Simulation summary

Q: What does PBEsol ΔSCF on r2SCAN+rVV10 geometries give for a surface O atom (bonded to H and Si, and to Hf of the adsorbate; level with the adsorbate-free surface's top heavy atom) beside the adsorbed product of the step O-HfCl3* + O → O-HfOCl2* + Cl (earlier: HfCl4 binds at O-H and loses Cl as HCl) on α-cristobalite SiO₂(101) with 4.9 Q³ silanols/nm² (areal coverage of 0.61 per square nanometer) (remark: its lab check passed, but had no case like this; the product may have lower forms)?
A: The O 1s core ionization energy (relative to the vacuum level of the surface with no adsorbate, calibrated using one experimental peak) is 539.72 eV and the E_B(O 1s) − E_B(substrate O 1s) is 1.78 eV.

Q: What does PBEsol on HSE06 geometries give for B on Si's site in HfSiO4 (I41/amd) (charge +1, spin 1, about C2v symmetry, nucleus: B with 4 O at 1.41 to 1.55 Å, part of the defect, 1.55 Å from the atom with the most spin) (remark: a lower, rearranged state exists; another electronic state than HSE06's)?
A: The isotropic ¹¹B hyperfine coupling constant is -12.7 MHz, the b(¹¹B) (A∥ = a + 2b) is -0.82 MHz, the ¹¹B nuclear quadrupole coupling eQV_zz/h is -1.01 MHz and the Voronoi spin population of the atom is -0.025 electrons.

Q: What does r2SCAN with a full core hole give for an O atom (neighbours Ga at 1.86 Å (which has 4 O), Zn at 1.99 Å (4 O), In at 2.13 Å (5 O); 1.7 Å from the defect) at an O vacancy (charge +2; the missing O was bonded to 1 In, 1 Ga and 1 Zn; nearest metals Zn at 2.0 Å, In at 2.3 Å, Ga at 2.9 Å, Zn at 3.2 Å and Ga at 3.3 Å) in low-density a-InGaZnO₄ model with ρ = 4.75 g·cm⁻³ (broadening of 1 eV, energy axis shifted so the ZnO peak matches experiment) (remark: such values missed their lab check; a learned potential made the glass)?
A: The photon energy at which the O K-edge absorption cross section first reaches 0.25 Mb is 531.76 eV, the E_centroid (O K-edge XAS, 528–548 eV) is 538.52 eV, the O K-edge XAS peak position (1st of 3 peaks) is 534.7 eV, the energy of the 2nd of 3 maxima in the oxygen K-edge X-ray absorption spectrum is 542.3 eV and the photon energy at the 3rd of 3 O K-edge absorption maxima is 546.4 eV.

Task: estimate the r2SCAN+rVV10 result for β-Si₃N₄(101̄0) (bare starting surface) after loss of 4.5 N/nm² and uptake of 3 Cl per N lost (1.32 nm² slab cell) (remark: a rebuilt layer, which a real surface needn't reach; from a provisional projection).
Answer: mean pre-modification ICOHP of the unbroken back bonds to N for a lifted surface Si atom that binds 2 added Cl -8.59 eV and bond-averaged ICOHP after modification between a lifted surface Si bound to 2 added Cl and the N neighbours to which it is still back-bonded -7.65 eV

Task: estimate the transition-state theory on ωB97M-V//PBE0-D3(BJ) result for the gas-phase reaction MoHF5 → MoF4 + HF (remark: not checked against measurements; the products need a change of spin).
Answer: log10 of the high-pressure-limit rate constant in s⁻¹ at 200 °C 6.5, log10 of the high-pressure-limit rate constant in s⁻¹ at 300 °C 7.7 and log10 of the high-pressure-limit rate constant in s⁻¹ at 400 °C 8.6

Q: What does RPBE//r2SCAN+rVV10 give for the reaction InCH3(g) → InCH3* (adsorption of a growth species) on clean GaN(0001)-2×2 with Ga adatoms (1.05 nm² cell) (remark: not checked against measurements)?
A: The E_ads (negative for exothermic adsorption) is -1.61 eV.

Task: estimate the DFT (r2SCAN) result for the V_C–Cl complex in cubic tantalum carbide TaC (Fm3̄m, no. 225) (6 Ta and 12 C around the chlorine atom) (remark: not checked against measurements; the small cell strains the interstitial, raising its energy).
Answer: E_b of interstitial Cl to the vacancy (no ZPE, E_b > 0 for attraction) 5.51 eV and E_bind(Cl_i–vacancy) incl. ZPE (attraction positive) 5.51 eV

Task: estimate the hybrid DFT (HSE06) result for an adatom of Ni on free-standing monolayer 1T-PtS2 (remark: the defect holds the carrier little better than the perfect sheet does; such values missed their lab check).
Answer: (2+/1+) level relative to the valence band maximum -0.50 eV, (2+/1+) level's depth below the conduction band minimum 3.19 eV and ε(+2/+1) vs. vacuum -7.52 eV